DFT results

rearranged form of amorphous InGaZnO4 with OH, then modified (OH replaced by Cl: 3.4 per nm²), recoil ejection of InCl from the surface, kick along the outward normal to the group InCl as a whole, which has 4 In-O bonds to the surface and whose In lies 1.89 Å below the highest atom, 1.16 nm² cell at 0 K, one trajectory after a recoil of 14.02 eV by r2SCAN molecular dynamics (remark: a learned potential made the glass) → ejection angle from the surface normal as the InCl(OH) clears the surface 6 degrees, in-plane translational energy of InCl(OH) on leaving the surface 0.01 eV, rovibrational kinetic energy of InCl(OH) as it clears the surface 0.57 eV, slab kinetic energy as InCl(OH) clears the surface 2.17 eV, displacement of the most displaced slab atom as the departing InCl(OH) clears the surface 2.64 Å
unpassivated a-HfO$_2$, recoil ejection of Hf from the surface, kick along the outward normal to the Hf atom, which has 5 Hf-O bonds to the surface and lies 1.85 Å below the highest atom, 1.19 nm² cell at 0 K, one trajectory after a recoil of 19.41 eV by r2SCAN molecular dynamics (remark: may be off, as the trajectory didn't conserve energy well; a learned potential made the glass) → ejection angle from the surface normal as the HfO$_2$ clears the surface 51 degrees, in-plane translational energy of HfO$_2$ on leaving the surface 1.12 eV, rovibrational kinetic energy of HfO$_2$ as it clears the surface 0.86 eV, slab kinetic energy as HfO$_2$ clears the surface 4.65 eV, displacement of the most displaced slab atom as the departing HfO$_2$ clears the surface 0.69 Å